Computed values

[PBEsol+DMFT] WTaCr2N4 (#143): largest long-lived d-shell local moment in the paramagnetic state = 0.932 Bohr magnetons, maximum equal-time d-shell moment = 2.106 Bohr magnetons, quasiparticle mass enhancement 1/Z = 1.851
[PBEsol+DMFT] Al3Mn4Ti2 (#164): largest long-lived d-shell local moment in the paramagnetic state = 1.234 Bohr magnetons, maximum equal-time d-shell moment = 2.237 Bohr magnetons, quasiparticle mass enhancement 1/Z = 2.131
[PBEsol+DMFT] Al2CoIr2VTi2 (#115), P-4m2 order with 33% unlike pairs: largest long-lived d-shell local moment in the paramagnetic state = 2.081 Bohr magnetons, maximum equal-time d-shell moment = 2.608 Bohr magnetons
[PBEsol+DMFT] SnNi2La2SiAs2 (#99), -0.5% biaxial strain in the (001) plane: largest long-lived d-shell local moment in the paramagnetic state = 0.072 Bohr magnetons, maximum equal-time d-shell moment = 0.976 Bohr magnetons, quasiparticle mass enhancement 1/Z = 1.154
[PBEsol+DMFT] Ti4IrCo (P4/mmm), +2.4% shear strain between [100] and [001]: largest long-lived d-shell local moment in the paramagnetic state = 0.248 Bohr magnetons, maximum equal-time d-shell moment = 1.648 Bohr magnetons, quasiparticle mass enhancement 1/Z = 1.266
[PBEsol+DMFT] CrZrNbN3 (I4mm): largest long-lived d-shell local moment in the paramagnetic state = 2.300 Bohr magnetons, maximum equal-time d-shell moment = 2.778 Bohr magnetons
[PBEsol+DMFT] Mn2Hg5Ga (Pbam) (remark: not the ground state; doubtful: the cells may differ in a second way, such as a distortion that only some of them made, so their differences needn't come from the stated change): largest long-lived d-shell local moment in the paramagnetic state = 3.399 Bohr magnetons, maximum equal-time d-shell moment = 3.544 Bohr magnetons
[PBEsol+DMFT] AlCo3Ti2 (#123), -0.75% biaxial strain in the (001) plane: largest long-lived d-shell local moment in the paramagnetic state = 0.506 Bohr magnetons, maximum equal-time d-shell moment = 1.607 Bohr magnetons, quasiparticle mass enhancement 1/Z = 1.592
[PBEsol+DMFT] AlCu5NiRu (#25): largest long-lived d-shell local moment in the paramagnetic state = 0.306 Bohr magnetons, maximum equal-time d-shell moment = 1.467 Bohr magnetons, quasiparticle mass enhancement 1/Z = 1.374
[PBEsol+DMFT] Ni2PdCo5 (#160): largest long-lived d-shell local moment in the paramagnetic state = 1.142 Bohr magnetons, maximum equal-time d-shell moment = 1.736 Bohr magnetons, quasiparticle mass enhancement 1/Z = 2.571
[PBEsol+DMFT] Co2PtFe2Mn (#99): largest long-lived d-shell local moment in the paramagnetic state = 3.495 Bohr magnetons, maximum equal-time d-shell moment = 3.670 Bohr magnetons
[PBEsol+DMFT] NiSi2P3 (#44): largest long-lived d-shell local moment in the paramagnetic state = 0.089 Bohr magnetons, maximum equal-time d-shell moment = 0.982 Bohr magnetons, quasiparticle mass enhancement 1/Z = 1.252
[PBEsol+DMFT] Co5CrTi6 (#65): largest long-lived d-shell local moment in the paramagnetic state = 0.403 Bohr magnetons, maximum equal-time d-shell moment = 1.867 Bohr magnetons, quasiparticle mass enhancement 1/Z = 1.552
[PBEsol+DMFT] V2Ta5 (#139): largest long-lived d-shell local moment in the paramagnetic state = 0.452 Bohr magnetons, maximum equal-time d-shell moment = 1.934 Bohr magnetons, quasiparticle mass enhancement 1/Z = 1.186
[PBEsol+DMFT] BC2V6 (R-3), +0.5% biaxial strain in the (0001) plane: largest long-lived d-shell local moment in the paramagnetic state = 0.147 Bohr magnetons, maximum equal-time d-shell moment = 1.777 Bohr magnetons, quasiparticle mass enhancement 1/Z = 1.189
[PBEsol+DMFT] VGa12 (Im-3): largest long-lived d-shell local moment in the paramagnetic state = 0.644 Bohr magnetons, maximum equal-time d-shell moment = 2.013 Bohr magnetons, quasiparticle mass enhancement 1/Z = 1.258
[PBEsol+DMFT] Cu2VTi2Zr3 (#5), on the lattice of Zr3Ti2VPd2: largest long-lived d-shell local moment in the paramagnetic state = 1.048 Bohr magnetons, maximum equal-time d-shell moment = 2.232 Bohr magnetons, quasiparticle mass enhancement 1/Z = 1.425
[PBEsol+DMFT] CuMo2Al3 (#123), +2% biaxial strain in the (001) plane: largest long-lived d-shell local moment in the paramagnetic state = 0.110 Bohr magnetons, maximum equal-time d-shell moment = 1.737 Bohr magnetons, quasiparticle mass enhancement 1/Z = 1.066
[PBEsol+DMFT] MnGeCl4 (#12): largest long-lived d-shell local moment in the paramagnetic state = 4.870 Bohr magnetons, maximum equal-time d-shell moment = 4.883 Bohr magnetons
[PBEsol+DMFT] Co2S (#63), at 8 GPa: largest long-lived d-shell local moment in the paramagnetic state = 0.277 Bohr magnetons, maximum equal-time d-shell moment = 1.482 Bohr magnetons, quasiparticle mass enhancement 1/Z = 1.579
[PBEsol+DMFT] Ga2AgRh4Fe (#123): largest long-lived d-shell local moment in the paramagnetic state = 2.993 Bohr magnetons, maximum equal-time d-shell moment = 3.127 Bohr magnetons
[PBEsol+DMFT] CoPtFeMn (#44): largest long-lived d-shell local moment in the paramagnetic state = 2.653 Bohr magnetons, maximum equal-time d-shell moment = 3.118 Bohr magnetons
[PBEsol+DMFT] Cr2Cu5Ni (I4/mmm): largest long-lived d-shell local moment in the paramagnetic state = 4.080 Bohr magnetons, maximum equal-time d-shell moment = 4.200 Bohr magnetons
[PBEsol+DMFT] Cr3Si-type Nb3Si, +2.4% biaxial strain in the (111) plane, other dimensions held: largest long-lived d-shell local moment in the paramagnetic state = 0.160 Bohr magnetons, maximum equal-time d-shell moment = 1.733 Bohr magnetons, quasiparticle mass enhancement 1/Z = 1.122